DFT results

thermal ALD of IrSi on Si-terminated IrSi(011) (axes b < a < c) from Ir(Me-amd)(CO)2, then SiH4, then H2, doses: 10 Pa for 2 s then 100 Pa for 10 s then 100 Pa for 10 s, with 5 s purges, Me-amd: N,N'-dimethylacetamidinate / a mean-field microkinetic model on RPBE//rev-vdW-DF2 (worse than guessing on published processes) (remark: this model missed its lab check; growth from the precursor alone may be false; the precursor already loosens a ligand as it lands; the model has no sink for the precursor's carbon, so any that stays limits growth; unlimited, CVD-like growth from an endless supply of gas, with solid C favoured) / net Ir growth per cycle at 300 °C 3.4 atoms/nm² / net Si growth per cycle at 300 °C 4.8 atoms/nm²
tetragonal (P42/nmc) HfO2 with N on 1.56% of the anion sites and F on 1.56% of the anion sites, stress-free, Hf32O62NF cell / r²SCAN+rVV10 / Z*(Hf), mean 5.25 e / Z*(O), mean -2.63 e / Z*(F), mean -1.61 e / Z*(N), mean -3.24 e
amorphous In-Ga-Zn oxide (In:Ga:Zn = 2:2:1), Ga atom (bonded to 4 O; 2.77 Å from the defect) at interstitial H (charge +1; as a hydroxyl; nearest metals Zn at 2.5 Å, Zn at 2.7 Å, Ga at 2.8 Å, In at 2.8 Å and In at 2.9 Å) / HSE06 on r²SCAN geometries (remark: such values missed their lab check; a learned potential made the glass) / nuclear quadrupole coupling constant C_Q of ⁷¹Ga 18.5 MHz
the gas-phase oxidative addition Ru(C6H6) + SiH2Cl2 → RuH(SiHCl2)(C6H6) / r²SCAN-D4//ωB97X-D3(BJ) (ωB97X-V for some structures) (remark: the same calculation in ωB97M-V missed its lab check on transition metals' reaction enthalpies) / molar reaction enthalpy ΔrH at T = 298 K -269.5 kJ mol⁻¹
gaseous HfF3Cl, name: chlorotrifluorohafnium / ωB97X-D3(BJ) / centre-to-ligand Hf–F distance 1.897 angstrom / internuclear separation R(Hf–Cl) 2.338 angstrom / bond angle ∠(Cl–Hf–F) 110 degrees / angle between two Hf–F bonds 109 degrees
CH₂CHCCH₂(ads) on Ir(111) / rev-vdW-DF2 (remark: this method missed its lab check) / energy of formation from CH₄(g) and H₂(g) 2.52 eV
low-density a-InGaZnO₄ model with ρ = 5.24 g·cm⁻³, O atom (bonded to 1 In and 2 Zn; 3.60 Å from the defect) at an O vacancy (charge 0; the missing O was bonded to 1 Ga and 3 Zn; nearest metals Ga at 1.6 Å, Zn at 1.7 Å, Zn at 2.5 Å, Zn at 2.6 Å and Zn at 3.7 Å) / LAK on r²SCAN geometries (remark: such values missed their lab check; a learned potential made the glass) / ¹⁷O quadrupole coupling constant (C_Q) 3.50 MHz
non-crystalline In–Ga–Zn oxide with [In]:[Ga]:[Zn] = 2:1:2, interstitial H (charge 0; as H on metal; nearest metals Zn at 1.7 Å, Ga at 2.0 Å, In at 2.9 Å, In at 3.0 Å and Ga at 3.2 Å) / r²SCAN (remark: not checked against measurements; a learned potential made the glass; the structure isn't a minimum in HSE06; this form is never the stable one in HSE06) / overall ESR hyperfine broadening from In, Ga and H nuclei (standard deviation σ) 15.7 mT / standard deviation of the complete electron paramagnetic resonance line shape from hyperfine coupling to all indium, gallium and hydrogen nuclei but the single largest contributor 7.6 mT / spin participation ratio (as a fraction of a cell of about 160 atoms) 0.044
4H-SiC [P63mc], Si on C's site next to a vacancy of C, 4H polytype, charge -1, spin 1/2, on the quasi-cubic site of C and the quasi-cubic site of C, about C1 symmetry, nucleus: Si with 3 C at 1.90 to 1.96 Å, 2.89 Å from the atom with the most spin / PBEsol on HSE06 geometries (remark: the isotropic part lacks core polarization) / ²⁹Si isotropic hyperfine coupling constant -240 MHz / ²⁹Si dipolar hyperfine coupling T (A∥ = a_iso + 2T) -16.6 MHz
TaC [Fm-3m], randomly placed Al atoms on Ta sites, 2.9 per 100 lattice sites, or 6% of the Ta sites / r²SCAN on PBEsol geometries / DOS at EF 0.26 states/(eV atom)
CCO* → CO* + C* on Pt(111) / RPBE//rev-vdW-DF2 / activation energy from the adsorbed reactant 0.92 eV
reaction NH3* → NH2* + H* on Ru(0001) precovered with 1.3 chd per nm², 1.59 nm² cell, chd: 1,3-cyclohexadiene / r²SCAN+rVV10//rev-vdW-DF2 (remark: the same calculation in rev-vdW-DF2 missed its lab check on clean surfaces' barriers; the search may have missed a lower arrangement of the layer; the clean surface's cell may differ in width) / ΔETS relative to the clean surface (gas-phase reference for both) 0.18 eV